AlN(10-10) with one NH2 adsorbed at each top-layer Al site and one H at each top-layer N site, Cl atom (bonded to Si; one of 2 alike) of intact adsorbed SiCl4, surface concentration Γ = 1.08 nm⁻² by HSE06 ΔSCF on r2SCAN+rVV10 geometries (remark: its lab check passed, but had no case like this) → Cl 2p3/2 BE (vs. E_vac of the adsorbate-free surface, one-point calibration to experiment) 202.11 eV
carborundum (P63mc), interstitial Cu at the (3,1) single Shockley stacking fault on the (0001) plane, 4H polytype, Zhdanov symbol read towards the Si-terminated face, charge state q = +1 by r2SCAN (VASP) → QB(Cu) at the energetically lowest site near mid-fault 0.3 e, minimum Cu–C separation, lowest-energy site near the fault center 1.963 angstrom